Computed values

We ran PET-MAD-S 1.6 (machine-learned potential) on hexagonal ScPt2Zn3 (space group P6/mmm, hexagonal) (under biaxial strain of +1% in the (0001) plane) (remark: without LO-TO splitting) and found that its top optical phonon is 289 cm⁻¹. We ran optB88-vdW on trigonal TiSnPtSe6 (space group P3m1, trigonal) (biaxially strained by +3.6% in the (0001) plane, cell otherwise fixed) and found that its density of states within about 0.2 eV of the Fermi level is 0.333 states/eV per atom, its energy relative to the unstrained cell is 26.47 meV/atom and its mean in-plane stress, positive in tension is 4.665 GPa. When tetragonal Ti3InGa2 (space group P4/mmm, tetragonal) is calculated with PET-OMAD-S (machine-learned potential), the volume is 16.2 Å³ per atom. We ran MACE-MPA-0 (machine-learned potential) on HfSeH2 (space group R3m) (-0.75% biaxial strain in the (0001) plane) and found that its volume is 11.7 Å³ per atom. When HfZr5Rh4Cu2 (space group I4mm) (+3% biaxial strain in the (110) plane) is calculated with r2SCAN, the lattice constant a is 4.633 Å, the lattice constant c is 19.81 Å, the density is 9.190 g/cm³, the mean distance to the nearest neighbour is 2.821 Å, the shortest distance from Cu to its first shell of neighbours is 2.792 Å and the longest distance from Cu to its first shell of neighbours is 3.412 Å. We ran r2SCAN on tetragonal Al5P4As (space group I-4m2, tetragonal) ([100] axis strained uniaxially by -2.4%) and found that its volume is 20.7 Å³ per atom. We ran MACE-MPA-0 (machine-learned potential) on orthorhombic W2Ni (space group Cmmm, orthorhombic) and found that its shear modulus (Hill average) is 69.10 GPa, its Young's modulus (Hill average) is 191.6 GPa, its Poisson's ratio (Hill average) is 0.386, its longitudinal speed of sound in a polycrystal is 4.743 km/s, its transverse speed of sound in a polycrystal is 2.043 km/s and its elastic Debye temperature is 283.4 K. We ran PBEsol on cubic Ca2AuBi (space group Fm-3m, cubic) (under biaxial strain of -1.5% in the (001) plane) and found that its volume is 25.7 Å³ per atom. We ran PBEsol on NaSbO2 (space group C2/c) (remark: doubtful: it relaxed to a cell whose proportions differ from the given one's by over 8%) and found that its energy of formation is -1.52 eV per atom. We ran TM on HfZrTaNb5S12 (space group P1) and found that its energy of formation is -1.21 eV per atom. When rhombohedral Pd2AgB (space group R3m, rhombohedral) is calculated with HSE06 (remark: doubtful: it includes the strain energy of another functional's geometry), the energy of formation is -0.24 eV per atom. When tetragonal FePt2Ni (space group P4/mmm, tetragonal) (biaxially strained by +1% in the (001) plane, cell otherwise fixed) is calculated with r2SCAN, the lowest optical phonon at the zone centre (negative if imaginary) is 98.16 cm⁻¹. When tetragonal Cu2CaGeS4 (space group I-42m, tetragonal) is calculated with PBEsol, the hole mass (harmonic mean over directions) is 0.787 m_e, the shear modulus (Hill average) is 15.49 GPa, the Young's modulus (Hill average) is 43.15 GPa, the elastic constant C11 is 103.6 GPa and the elastic constant C12 is 75.53 GPa. When monoclinic SrP2O6 (strontium metaphosphate) (space group C2/m, monoclinic) is calculated with r2SCAN, the density is 4.098 g/cm³, the mean distance to the nearest neighbour is 1.718 Å, the lattice constant a is 8.433 Å, the lattice constant b is 3.596 Å, the lattice constant c is 7.101 Å and the β of the conventional cell is 112.4 °. In the lab, SrP2O6 (amorphous) shows a density of 3.2 g/cm³. When tetragonal Sc3Pd2Zn (space group P4/mmm, tetragonal) is calculated with r2SCAN, the volume is 18.1 Å³ per atom. We ran HISS on trigonal SrMn2Sb2 (space group P-3m1, trigonal) (biaxially strained by +2% in the (0001) plane, cell otherwise fixed) (remark: not the ground state; doubtful: it relaxed to a cell whose proportions differ from the given one's by over 8%) and found that its largest spin moment on one atom is 4.772 μB, its energy relative to the unstrained cell is 8.316 meV/atom and its mean in-plane stress, positive in tension is 2.120 GPa.